[DFT-PBEsol] Ni10In6PbGe10 [Amm2], (010) surface, no spin: E_surf = 0.4 J/m^2
[r²SCAN+U] Sr2MnSn2O8 [C2/m]: formation enthalpy = -2.4 eV atom⁻¹
[r²SCANh] GdCr7N16 [P-6m2]: formation enthalpy = -0.1 eV atom⁻¹
[DFT-r2SCAN] (10-12)-oriented Sc4AlN3 surface [P6_3/mmc]: E_surf = 1.7 J/m^2
[r²SCAN+U] NaV2O4 [Pmmn] (remark: the magnetic order is undecided): magnetization M = 0.4 μB per atom
[r²SCAN+U] CaCe2NdAl3SiO12 [C2/c] (remark: 4f moments left out; the magnetic order is undecided): maximum on-site magnetic moment = 0.95 μB, μ0M = 0.11 T, FM stabilisation energy against the most favourable competing order = 0.0 meV per magnetic atom
[DFT-HSE06] Ba2BiAlO6 [R-3m]: theoretical energy band gap = 2.5 eV
[DFT-r2SCAN] TlPaO3 [Fd-3m]: crystal density = 8.43 g/cm^3, cohesion energy = 6.32 eV atom⁻¹
[DFT-r2SCAN] Cu4NiGa3Te8 [P-4]: crystal density = 6.03 g/cm^3, E_compound − E_competing phases = 26 meV/atom, cohesion energy = 3.21 eV atom⁻¹, density of states at the Fermi energy = 0.15 per eV per atom
[DFT-r2SCAN] Ti4Pd20AgAu11In4 [P2], (001) surface: E_ads(O) from r2SCAN = -0.54 eV, ΔE_OOH* (r2SCAN) = 2.32 eV, r2SCAN adsorption energy of O relative to that of OOH = -2.86 eV
[r²SCAN0] BiMg16Si7O31F [R3m]: crystal density = 4.04 g/cm^3
[r²SCAN+rVV10] MgHg10TcTe4S8 [P1]: modulus of elasticity in shear = 12 GPa, E-modulus = 34 GPa